When a 2D form of molybdenum diselenide (MoSe2) (uniaxially strained in-plane by +2.4%, normal to a shortest lattice vector, remaining dimensions unchanged) is calculated with PBE, the me* is 0.50 m₀.
We ran rev-vdW-DF2 on B2NP [P-6m2] and found that its me* is 0.29 m₀.
When orthorhombic Ba3O9Ti2Zr [Pmm2] (uniaxial [001] strain of +2%) is calculated with PBEsol, the me* is 0.71 m₀.
When monoclinic CrMoO6 [Pm] is calculated with LDA+U (remark: doubtful: it relaxed to a cell whose proportions differ from the given one's by over 8%), the me* is 1.86 m₀.
When rhombohedral ordered Ga0.5Al1.5O3 [R3] (biaxial ε∥ = -2.4%, (0001) plane) is calculated with PBE, the me* is 0.39 m₀.
We ran PBEsol on rhombohedral ordered Ge0.75Si0.25O2 [R-3] and found that its me* is 0.21 m₀.
When Cu4InGa3O8 [P-3m1] (+2.25% shear strain between [11-20] and [0001]) is calculated with r2SCAN, the me* is 0.56 m₀.
When orthorhombic ordered Ta1.5Nb0.5O5 [Pmm2] ((100)-plane biaxial strain: +2%, cell clamped out of plane) is calculated with PBE, the me* is 0.62 m₀.